Simulation summary

Calculations on O interstitial in amorphous In-Ga-Zn-O (In:Ga:Zn = 3:2:1) (mean over sites) with HSE06 + transition-state theory with r2SCAN prefactors (remark: a learned potential made the glass; not checked against measurements; it may sooner change its charge at some sites; a lower hop is often missed) yield a log10(rate/s⁻¹) of the lowest-barrier onward hop of the spare oxide ion, q = -2, T = 100 °C of 2.1, a log10(rate/s⁻¹) of the lowest-barrier onward hop of the spare oxide ion, q = -2, T = 250 °C of 5.2 and a log10(rate/s⁻¹) of the lowest-barrier onward hop of the spare oxide ion, q = -2, T = 400 °C of 6.9.
Calculations on an ordered alloy formed by replacing 1 out of every 8 Ga atoms with B in GaN (#186) (wurtzite structure, neutral Ga7BN8 cell of symmetry P3m1, in tension along [0001], other stresses relaxed) with RPBE (remark: past the peak, where the crystal may have given way) yield a true stress σ at a tensile strain of 8.4% of 18.1 GPa.
With r²SCAN, we obtain for an O atom (bonded to 1 In and 2 Ga; 1.74 Å from the defect) at an O vacancy holding two H (charge +2; as one H on metal and a hydroxyl; the missing O was bonded to 3 Ga; nearest metals Ga at 1.9 Å, Ga at 2.0 Å, Ga at 2.4 Å, In at 3.3 Å and Ga at 3.3 Å) in non-crystalline In-Ga oxide of metal composition In:Ga = 1:1 (remark: not checked against measurements; a learned potential made the glass; without the cell's charged background, about 0.2 eV higher per unit of positive charge; with the core hole its sign may differ) an O 1s binding energy shift in the initial-state approximation, relative to the O mean in the pristine film of 0.00 eV and an initial-state oxygen 1s core-electron binding energy minus that of the same atom without the defect of 0.42 eV.
With PBEsol ΔSCF on r2SCAN+rVV10 geometries, we obtain for a surface O atom (bonded to Zn, and to Sn of the adsorbate; 0.7 Å above the adsorbate-free surface's top heavy atom) beside the adsorbed product of the step O-SnMe(NMe2)2* + H2O → O-SnMe(NMe2)(OH)* + HNMe2 (earlier: SnMe(NMe2)3 binds at O-H and loses NMe2 as HNMe2) on hydroxylated wurtzite ZnO(0001), with 5.6 bridging OH per nm² (coverage 0.92 per nm²) (remark: its lab check passed, but had no case like this; the slab has an unscreened polarization field; the slab's own field lowers the top's lines by roughly 0.2 eV against the substrate's; the product may have lower forms) an O 1s core-level binding energy (CLBE, from the surface's pre-adsorption vacuum level, aligned to one measured peak) of 532.30 eV and an O 1s CLS relative to the substrate component of -1.23 eV.
Calculations on interstitial Rh in amorphous GeSe₂ (Fermi level at mid-gap) with r2SCAN+rVV10 on r2SCAN geometries (remark: not checked against measurements; a learned potential made the glass; the guest binds to a flaw of the glass in some cells; an electronic state is unsure) yield a preferred charge state of 0.00 e.
Calculations on Te-site-doped CdTe (F-43m) with 4.5×10²⁰ Br atoms per cm³ (3.12% of that sublattice) (periodic array of neutral dopants, at the undoped r2SCAN+rVV10 lattice, no spin-orbit coupling) with TASK on r2SCAN geometries (remark: not checked against measurements) yield a no. of mobile electrons per dopant atom of 1.
With HSE06, we obtain for a Ga–vacancy defect pair (Ga_Zr–V_O) in monoclinic O₂Zr (#14) (charge 0, spin 1/2, on the O site with 3 Zr at a mean 2.09 Å, about C1 symmetry, nucleus: O with 3 Zr at 2.06 to 2.17 Å, 4.58 Å from the atom with the most spin) (remark: this charge is never the stable one) a spin-up minus spin-down p occupation in the atom's PAW sphere of 0.020 electrons.
With TASK, we obtain for substitutional C on the Si site near the Si₃N₄ surface covered with SiO₂ (1.8 Å into the amorphous SiO2 from interface 2, at a site bonded to 1 N + 3 O) (remark: one site in one model; a metastable level in HSE06; includes a wider rearrangement of the stack; its depth differs with its charge; the same calculation in HSE06 missed its lab check) a defect level (-1/-2) above EV of a-Si₃N₄ of 1.76 eV.
Calculations on non-crystalline Ni₃Si (melt-quenched, begun with parallel moments, atoms at rest) with PBEsol + Kubo-Greenwood (remark: this method missed its lab check on glasses; one sample is partly crystalline; a learned potential made the glass) yield a spin-resolved residual resistivity, spin parallel to the initial moments of 180 μΩ cm and a residual resistivity of the spin channel antiparallel to the starting moments of 180 μΩ cm.
With ωB97X-D3(BJ), we obtain for gaseous As(NH2)(NHtBu)2 (name: aminobis(tert-butylamino)arsine) a zero-point vibrational energy of 8.303 eV.
With r2SCAN+rVV10, we obtain for a shorted thin-film capacitor of wurtzite-structured Zn₀.₆₇Mg₀.₃₃O(0001) with Hf-terminated HfN(111) as top and bottom electrodes (8 cation planes thick, ordered alloy with zigzag chains of the rarer cation, rock-salt HfN strained to fit the film, single domain, at the interface that the polarization points away from) (remark: not checked against measurements; an interface reacted) a distance along the interface normal from the film's last cations to the 1st electrode layer of 3.24 Å, an electrode rumpling (first atomic layer) of 0.05 Å, a σ_Bader (electrode half next to the interface) of 13.34 e/nm², a mean Bader charge on the outermost oxygen atoms of the film of -1.41 e and a max. height of film O above the film's terminating cation layer of 2.23 Å.
Calculations on a F–Ti defect pair (F_O–Ti_Mg) in rock salt MgO (charge 0, spin 3/2, about Cs symmetry, nucleus: O with 6 Mg at 2.09 to 2.14 Å, 4.58 Å from the atom with the most spin, mean of 2 alike) with r2SCAN on HSE06 geometries yield a quadrupolar coupling constant χ of oxygen-17 of 0.41 MHz and a net unpaired spin inside the atomic Voronoi polyhedron of 0.002 electrons.
With DD-PBE0 on HSE06 geometries, we obtain for Bi on Si's site next to a vacancy of Si in diamond cubic Si (Fd-3m) (charge -1, spin 1, about C3v symmetry, nucleus: Si with 3 Si at 2.34 to 2.36 Å, with the most spin, mean of 3 alike) a net unpaired spin inside the atomic Voronoi polyhedron of 0.324 electrons.
With HSE06, we obtain for Cl on N's site in a stack of amorphous HfO2 and amorphous SiO2 between TiN(001) electrodes with 1.7 more O per nm² (in the electrode's outer plane at interface 1 (with the amorphous HfO2), at a site bonded to 5 Ti, 8.6×10¹³ per cm²) (remark: one site in one model) a Q_Bader(Cl) of -0.79 e.
With r2SCAN+rVV10, we obtain for the band of the Si-O stretch of OH bonded to Si (mixed with the bend of OH bonded to Si; motion of the slab's own bonds; the higher in wavenumber of 2 such; one mode per cell) at the reacting site before the step O-SiMe3* + ZrCp(NMe2)3 → O-Zr(C5H5)(NMe2)2* + SiMe3(NMe2) (earlier: SiMe3(NMe2) binds at O-H and loses NMe2 as HNMe2) on α-cristobalite SiO₂(101) slab bearing 4.9 single silanols (≡Si-OH) per square nanometer of surface (1.6 nm² cell) (remark: not checked against measurements) an IR intensity per cell with the field normal to the surface of 2.4 km/mol.
Calculations on a single Cu atom adsorbed at an A-type, square-microfaceted step of Os(0001) with PBEsol yield an adatom energy at the step bottom relative to the terrace of -0.981 eV.